{"compound": "Y4Sc2C3", "space_group": "C2/m", "method": "HSE", "wavenumber of the lowest-lying optical phonon at the Brillouin zone centre (negative if imaginary) [cm^-1]": 121.5}
{"compound": "ordered InP0.25Sb0.75", "space_group": "R3m", "system": "-3% (0001) biaxial strain", "method": "HSE", "cell volume per atom [Å^3/atom]": 31.3}
{"compound": "CsKNa2Te2", "space_group": "P4mm", "method": "PET-OMat-S (machine-learned potential)", "K_0 [GPa]": 15}
{"compound": "In5GaAsPSb4", "space_group": "Cm", "system": "+0.5% strain applied along the [100] axis", "method": "GGA-PBEsol", "wavenumber of the lowest-lying optical phonon at the Brillouin zone centre (negative if imaginary) [cm^-1]": 30.55}
{"compound": "Rb2LuGaBr3Cl3", "space_group": "P1", "method": "GGA-PBEsol", "average bond length from Cl to its 2 closest atoms [Å]": 2.738}
{"compound": "AuIrO2", "space_group": "P63/mmc", "method": "SG4", "K_0 [GPa]": 200}
{"compound": "In2B2PSbAs2", "space_group": "Pm", "method": "GGA-PBEsol", "formation energy [eV atom⁻¹]": 0.22}
{"compound": "AuCu2Zn", "space_group": "I-4m2", "method": "MACE-MPA-0 (machine-learned potential)", "modulus of rigidity (Hill average) [GPa]": 36.96, "E_Hill [GPa]": 101.0, "C11 [GPa]": 151.3, "C12 [GPa]": 116.4, "C13 [GPa]": 111.6, "C33 [GPa]": 151.9}
{"compound": "PdInSn", "space_group": "Cmmm", "method": "r2SCAN+SOC", "formation energy [eV atom⁻¹]": -0.36}
{"compound": "Ca4PbTe5", "space_group": "I4/mmm", "method": "WC", "hole conductivity effective mass (directional harmonic mean) [m0]": 0.175}
{"compound": "AuCu2Sn", "space_group": "P3m1", "method": "WC", "electronic density of states near the Fermi level (within about 0.2 eV) [states/eV per atom]": 0.349, "⟨v_F⟩ [10⁵ m/s]": 9.239}
{"compound": "MnSbO2I", "space_group": "P21/m", "method": "GGA-PBEsol", "remark": "not the ground state; without LO-TO splitting", "highest-frequency Γ mode without LO–TO splitting [cm^-1]": 529}
{"compound": "TaIrRhNi", "space_group": "Pmmm", "system": "at the lattice parameters of HfIrRhNi", "method": "mBEEF", "net spin moment [Bohr magnetons per atom]": 0.17}
{"compound": "TaW3", "space_group": "Immm", "system": "-1% (001) biaxial strain", "method": "HSE", "remark": "without LO-TO splitting", "highest-frequency Γ mode without LO–TO splitting [cm^-1]": 230}
{"compound": "VSi5C6", "space_group": "P3m1", "method": "r²SCAN", "cell volume per atom [Å^3/atom]": 10.6}
{"compound": "K3RbMgAs2", "space_group": "R3m", "method": "MN15-L", "electron effective mass [m0]": 0.21}